crystal, symmetry, case, method, remark, result
orthorhombic ZrAl, No. 63, Nᵢ–V_{Zr} complex, RPBE + defect scattering theory, "not checked against measurements; only metastable, as the same atoms are lower as a pair", isotropic average of the dilute-limit defect resistivity per at.% 52.8 μΩ cm per at.%
trigonal Pt₂Al₃, No. 164, "Nᵢ–V_{Al} complex, vacancy on the 1a Al site", RPBE + defect scattering theory, "not checked against measurements; only metastable, as the same atoms are lower as a pair", isotropic average of the dilute-limit defect resistivity per at.% 50.8 μΩ cm per at.%
CaSi2, R-3m, interstitial Cl next to a vacancy of Ca, r²SCAN + defect scattering theory, not checked against measurements, "isotropic average of the dilute-limit defect resistivity per at.% 72.3 μΩ cm per at.%; dρ_0,a/dc (c → 0) 49.5 μΩ cm per at.%; Δρ0,c per at.% in the dilute limit 118 μΩ cm per at.%"
tetragonal lanthanum disilicide (LaSi₂), No. 141, Nᵢ–V_{La} complex, RPBE + defect scattering theory, not checked against measurements, isotropic average of the dilute-limit defect resistivity per at.% 29.1 μΩ cm per at.%
monoclinic AuAl, No. 11, "N at a vacancy of Au near Au on Al's site, replacing one 2e Al atom whose nearest neighbor is Au at 2.61 Å, cell with β = 92°", PBEsol + defect scattering theory, "not checked against measurements; less reliable, as a host atom has left its site; may depend on the cell's size", isotropic average of the dilute-limit defect resistivity per at.% 35.0 μΩ cm per at.%
cubic nickel disilicide (NiSi₂), No. 225, Ge on Si's site near Si on Ni's site, PBEsol + defect scattering theory, not checked against measurements; the real crystal may never be dilute in its defects, residual resistivity per atomic percent in the dilute limit 15.2 μΩ cm per at.%
orthorhombic zirconium disilicide (ZrSi₂), No. 63, rearranged defect that replaces one Zr with B, LAK + defect scattering theory, "not checked against measurements; less reliable, as a host atom has left its site", isotropic average of the dilute-limit defect resistivity per at.% 37.1 μΩ cm per at.%
Al3Ir, P63/mmc, interstitial N next to a vacancy of Ir, RPBE + defect scattering theory, not checked against measurements; the lattice has imaginary phonons in one or more functionals; a host atom left its site as it relaxed; may depend on the cell's size, isotropic average of the dilute-limit defect resistivity per at.% 77.6 μΩ cm per at.%
cubic Al₂Sc, No. 227, Oᵢ–V_{Sc} complex, LAK + defect scattering theory, not checked against measurements, residual resistivity per atomic percent in the dilute limit 44.5 μΩ cm per at.%
cubic Al₃Li, No. 221, Cl at a vacancy of Al near Al on Li's site, r²SCAN + defect scattering theory, not checked against measurements, residual resistivity per atomic percent in the dilute limit 13.8 μΩ cm per at.%
orthorhombic hafnium monosilicide (HfSi), No. 62, Oᵢ–V_{Hf} complex, RPBE + defect scattering theory, "not checked against measurements; only the initial slope, as a whole at.% may add far less; spin-orbit coupling would change it", isotropic average of the dilute-limit defect resistivity per at.% 115 μΩ cm per at.%
trigonal Pd₂Al₃, No. 164, "Nᵢ–V_{Al} complex, vacancy on the 2d Al site, in a hole beside the vacant site", r²SCAN + defect scattering theory, "not checked against measurements; another form may be the real one; only metastable, as the same atoms are lower as a pair; another form has nearly the same energy", "isotropic average of the dilute-limit defect resistivity per at.% 36.9 μΩ cm per at.%; dρ_0,a/dc (c → 0) 29.6 μΩ cm per at.%; Δρ0,c per at.% in the dilute limit 51.7 μΩ cm per at.%"
orthorhombic yttrium monosilicide (YSi), No. 63, "Cᵢ–V_{Y} complex, in a hole beside the vacant site", r²SCAN + defect scattering theory, not checked against measurements; probably only metastable against splitting into two defects, "isotropic average of the dilute-limit defect resistivity per at.% 96.5 μΩ cm per at.%; dρ_0,a/dc (c → 0) 175 μΩ cm per at.%; residual resistivity increase per at.% of defects along [010], dilute limit 93.2 μΩ cm per at.%; Δρ0,c per at.% in the dilute limit 21.9 μΩ cm per at.%"
tetragonal tantalum trialuminide (Al₃Ta), No. 139, "Nᵢ–V_{Al} complex, vacancy on the 4d Al site, D022 structure", r²SCAN + defect scattering theory, "not checked against measurements; only the initial slope, as a whole at.% may add far less; spin-orbit coupling would change it", "isotropic average of the dilute-limit defect resistivity per at.% 232 μΩ cm per at.%; dρ_0,a/dc (c → 0) 258 μΩ cm per at.%; Δρ0,c per at.% in the dilute limit 178 μΩ cm per at.%"
orthorhombic Al₆Re, No. 63, "Cᵢ–V_{Al} complex, vacancy on the 8f Al site", RPBE + defect scattering theory, "not checked against measurements; only the initial slope, as a whole at.% may add far less", isotropic average of the dilute-limit defect resistivity per at.% 122 μΩ cm per at.%
trigonal Ni₂Al₃, No. 164, "Tiᵢ–V_{Ni} complex, in a hole beside the vacant site", PBEsol + defect scattering theory, not checked against measurements, isotropic average of the dilute-limit defect resistivity per at.% 35.2 μΩ cm per at.%
orthorhombic titanium monosilicide (TiSi), No. 62, Oᵢ–V_{Ti} complex, r²SCAN + defect scattering theory, "not checked against measurements; only the initial slope, as a whole at.% may add far less", "isotropic average of the dilute-limit defect resistivity per at.% 117 μΩ cm per at.%; dρ_0,a/dc (c → 0) 121 μΩ cm per at.%; residual resistivity increase per at.% of defects along [010], dilute limit 112 μΩ cm per at.%; Δρ0,c per at.% in the dilute limit 117 μΩ cm per at.%"
cubic cobalt disilicide (CoSi₂), No. 225, "one excess P atom, having taken the site of one Co, which it pushed off", RPBE + defect scattering theory, not checked against measurements; a host atom left its site as it relaxed; probably only metastable against splitting into two defects, residual resistivity per atomic percent in the dilute limit 13.9 μΩ cm per at.%
NbSi2, P6222, "interstitial B next to a vacancy of Nb, in a hole beside the vacant site", LAK + defect scattering theory, not checked against measurements, isotropic average of the dilute-limit defect resistivity per at.% 80.8 μΩ cm per at.%
orthorhombic Rh₂Si, No. 62, "Cᵢ–V_{Rh} complex, vacancy on the 4c Rh site whose nearest neighbor is Si at 2.47 Å", RPBE + defect scattering theory, not checked against measurements, isotropic average of the dilute-limit defect resistivity per at.% 59.3 μΩ cm per at.%